Computed values

| Compound | System | Method | Remark | Adsorption energy (negative if bound) [eV] |
|---|---|---|---|---|
| F₂ on Si-CH₃-terminated α-cristobalite SiO₂(101) (4.9 Si-CH₃ per nm²) | molecular adsorption, coverage 0.61 nm⁻² | rev-vdW-DF2//r2SCAN+rVV10 | not checked against measurements; at best metastable, as a reacted form is lower in r2SCAN+rVV10 | -0.19 |